DFT (r2SCAN) run on Li2Ga3 intermetallic [I41/amd] finished: net magnetization = 0.00 μB per atom
DFT (r2SCAN) run on LaSbSiO6 [P21/m] finished: net magnetization = 0.00 μB per atom